Simulation summary

[HSE06] Sr₂Au₄Ga₃Al in P4̄m2, neutral vacancy on the gallium sublattice (V(Ga)) (5-fold site), 30 atoms per supercell, pure elements as reference (remark: doubtful: it includes the strain energy of another functional's geometry): E_f = 1.1 eV
[r2SCAN] Ti₂GaC in R3̄m, neutral vacancy on the carbon sublattice (V(C)), 28 atoms per supercell, pure elements as reference: E_f = 3.4 eV
[r2SCAN] SnGe7SeTe7 in P1, neutral Se-on-Te antisite (site 6 of 7), 32-atom cell, from the pure elements (remark: doubtful: it includes the strain energy of another functional's geometry): E_f = -0.3 eV
[r2SCAN] Al₄Ta₂C₅ in C2/m, neutral vacancy on the carbon sublattice (V(C)) (next to 3 Al and 3 Ta), 33 atoms per supercell, pure elements as reference: E_f = 1.4 eV